crystal & space group & functional & result \\
\hline
PdCdF₄ & I4/mcm & r2SCAN meta-GGA & minimum palladium–fluorine bond distance d_min 1.99 Å; minimum cadmium–fluorine bond distance d_min 2.34 Å \\
PtFe₂CrN & P4/mmm & r2SCAN meta-GGA & Fermi-level DOS including spin-orbit effects 0.49 per eV per atom; cohesive energy per atom with spin-orbit coupling (SOC) 4.83 eV atom⁻¹ \\
Ga₂RhLa₂ & C2/m & r2SCAN meta-GGA & EFG V_zz (Rh) -15.6 ×10²¹ V/m²; η of the EFG at Rh 0.46 \\
Ga₂Zn₃Ca₂ & C2/m & r2SCAN meta-GGA & minimum Zn–Zn interatomic distance 2.54 Å; minimum zinc–gallium bond distance d_min 2.62 Å; minimum calcium–zinc bond distance d_min 3.01 Å \\
SnAlBa & P-6m2 & r2SCAN meta-GGA & Ba 5d partial density of states at the Fermi level per eV per Ba atom 0.71; Al 3p partial density of states at the Fermi level per eV per Al atom 0.35; Sn 5s partial density of states at the Fermi level per eV per Sn atom 0.022; Sn 5p partial density of states at the Fermi level per eV per Sn atom 0.18 \\
Zn₅Ni₂Ca & Immm & r2SCAN meta-GGA & ε_2^inter(0.5 eV) 104; ε_2^inter(0.75 eV) 56; ε_2^inter(1 eV) 35; ε_2^inter(1.25 eV) 28; ε_2^inter(1.5 eV) 20; ε_2^inter(2 eV) 11 \\
SrPtAu11 & C2/m & r2SCAN meta-GGA & volume 19 A^3/atom \\
CoBO₃ & P-1 & r2SCAN+U & net magnetization 0.0 Bohr magnetons per atom \\
CrMgF₄ & C2/c & r2SCAN+U & net magnetization 0.7 Bohr magnetons per atom \\
Ni5GeTe2 & I4/mmm & r2SCAN+rVV10 & mean Bader charge on nickel atoms -0.03 e; mean Bader charge on germanium atoms 0.20 e; mean Bader charge on tellurium atoms -0.04 e \\
ScGd₃O₆ & Cmc2₁ & r2SCAN meta-GGA & volume 14 A^3/atom \\
MnCuAuZn & F-43m & r2SCAN meta-GGA & E_form -0.2 eV atom⁻¹ \\